## La2AuCu, (110) surface slab, ca. 8 Å thick, in the ordered crystal's own setting, outermost Au sites occupied by Pt
r2SCAN results
near-Fermi-level density of states (DOS, window half-width ≈ 0.2 eV): 0.790 states/eV per atom

## MnPt2Al4 (space group R-3m)
BEEF-vdW results
near-Fermi-level density of states (DOS, window half-width ≈ 0.2 eV): 0.670 states/eV per atom
spin polarisation near the Fermi level: -74.87 %
maximum site-projected spin moment: 2.081 μB

## Ta2S (space group P4/nmm), two-dimensional crystal, 1L nanosheet
rVV10 results
near-Fermi-level density of states (DOS, window half-width ≈ 0.2 eV): 0.738 states/eV per atom

## CaAu2In2, (100) surface slab, approximately 9 Å thick, indexed in the unit cell of the ordered structure
PBEsol results
near-Fermi-level density of states (DOS, window half-width ≈ 0.2 eV): 0.611 states/eV per atom